First-principles data

Pb substituting for Sn in 1T-SnSe2 in P-3m1 (1 in 9) was studied in r²SCAN+rVV10, where its theoretical largest gap near E_F equals 0.223 eV and its theoretical energy of the lowest unoccupied state relative to the highest occupied state equals 0.223 eV. When undoped SnSe2 (trigonal, P-3m1) is measured, the band gap is 0.97 eV.
Neutral interstitial boron in BaB6 in No. 221 (supercell of 28 atoms, under boron-rich conditions) was studied in HSE (remark: doubtful: it includes the strain energy of another functional's geometry), where its formation energy E_f equals 4.0 eV.
Selenium at the nitrogen position in 2H beta-CuCNS (1 of 8 replaced) was studied in GGA-PBEsol, where its total magnetization of the cell equals 0.999 Bohr magnetons and its largest atomic spin magnetic moment equals 0.277 Bohr magnetons.
Within SevenNet-0 (machine-learned potential), neutral antisite selenium on the tellurium sublattice (site 2 of 3) in Ta2Pt2Se5Te3 in No. 156 (pure-element reservoirs, 36-atom supercell) (remark: doubtful: it includes the strain energy of another functional's geometry) is found to have a formation energy E_f of -0.7 eV.
Within r²SCAN, arsenic at the silicon position (next to 2 Si and 6 Zr) in ZrSi2 in No. 15 (1 of 20 replaced) is found to have a density of states N(E) averaged over approximately E_F ± 0.4 eV of 0.291 states/eV per atom.
Within r²SCAN+D3(BJ), a 2D form of PtTeSe4 in No. 12 (3 layers thick) is found to have an IP of 5.1 eV.
Calcium at the ruthenium position in RuAl2 in No. 70 (1 of 8 replaced) was studied in HSE (remark: doubtful), where its total magnetization of the cell equals 0.000 Bohr magnetons.
Within PBEsol+DMFT, TiAlCl6 in No. 148 is found to have a maximum dynamically screened moment of a d shell in the paramagnetic state of 0.993 Bohr magnetons and a maximum instantaneous local moment of a d shell of 1.389 Bohr magnetons.
Within rev-vdW-DF2, phosphorus at the germanium position (site 14 of 14) in SnGe7 in No. 6 (3.57% P doping) is found to have a density of states N(E) averaged over approximately E_F ± 0.4 eV of 0.159 states/eV per atom.
N substituting for O (next to 2 Zr) in Pb2ZrTiO6 in Cm (1 in 18) was studied in r²SCAN+rVV10 (remark: doubtful: it includes the strain energy of another functional's geometry), where its substitutional energy equals 5.3 eV.
Within GGA-PBEsol, the (001) surface of Ti4C2O in C2/m (9.2 Å film) is found to have a density of states N(E) averaged over approximately E_F ± 0.2 eV of 0.761 states/eV per atom.
Within GGA-PBEsol, Sc2HfN2 in R-3m is found to have a density of states N(E) averaged over approximately E_F ± 0.4 eV of 0.543 states/eV per atom.